Calculated properties

compound  space group  case  theory  remark  result
cubic Pb(110) deposited on orthorhombic Sr2GeSe4(010), fit 3  -  -  r2SCAN+rVV10  -  shortest interfacial contact distance 2.95 Å; interface dipole 0.602 eV
hexagonal LiO(0001) deposited on hexagonal BaNiO3(10-10)  -  -  r2SCAN+rVV10  -  work of separation per unit area 1.46 J/m^2; shortest interfacial contact distance 1.79 Å; interface dipole 0.407 eV
Zr3SiO8  I-42m  (103) surface plane  r²SCAN  -  surface energy γ 1.52 J/m^2
cubic BaZrO3(110) deposited on tetragonal InGaAs2(100) [zincblende (110)]  -  -  r2SCAN+rVV10  -  work of separation per unit area 1.24 J/m^2; shortest interfacial contact distance 1.93 Å; interface dipole -1.47 eV
tetragonal HgCdTe2(100) [zincblende (110)] with a cubic RbGeI3(110) overlayer  -  -  r2SCAN+rVV10 with HSE06 band edges  -  valence band step from HgCdTe2 to RbGeI3 0.728 eV; conduction band step from HgCdTe2 to RbGeI3 0.653 eV
trigonal MgAl2C2(0001) deposited on rhombohedral RbLaSe2(0001)  -  -  r2SCAN+rVV10  -  work of separation per unit area 0.167 J/m^2; shortest interfacial contact distance 3.68 Å; interface dipole 0.298 eV
CaIr on top of Al2O3  -  -  r²SCAN  a learned potential made the glass  separated-electrode WF 2.65 eV; work of adhesion Wad for rigid separation 2.10 J/m^2
Pm-3m Sr3SnO(110) on R3m BaTiO3(11-20)  -  -  r2SCAN+rVV10  this method failed a lab check: work of separation  work of separation per unit area 1.18 J/m^2
cubic ZnSe(110) with an orthorhombic Bi2S3(100) overlayer  -  -  r2SCAN+rVV10 with HSE06 band edges  -  valence band step from ZnSe to Bi2S3 -0.664 eV; conduction band step from ZnSe to Bi2S3 -1.38 eV
cubic ZnSe(110) deposited on cubic K2Se(110), fit 2  -  -  r2SCAN+rVV10  -  work of separation per unit area 0.476 J/m^2; shortest interfacial contact distance 2.36 Å; interface dipole 2.32 eV
Ho0.7Si0.3O1.41N0.16/4H-SiC gate stack  -  -  dielectric-dependent PBE0  a learned potential made the glass; 4f levels left out  calculated insulator band gap 5.59 eV
trigonal Pd3P2S8(0001) deposited on hexagonal MoTe2(0001)  -  -  r2SCAN+rVV10  -  work of separation per unit area 0.111 J/m^2; shortest interfacial contact distance 3.66 Å; interface dipole 0.120 eV